Simulation summary

Compound & Space group & Method & Calculated band gap [eV] \\
\hline
Ca$_3$Ag$_3$Sb$_2$As & P$\bar{6}$2m & DFT (PBEsol) & 0.00 \\